DFT results

Within r²SCAN+rVV10, tetragonal Tb4As3Se (#139) is found to have a formation enthalpy of -1.96 eV per atom.
Within r2SCAN, Si_i in orthorhombic CoAl4 (#65) (remark: with one Al atom pushed out of its site) is found to have a volume change on inserting one Si atom of 4.7 Å3.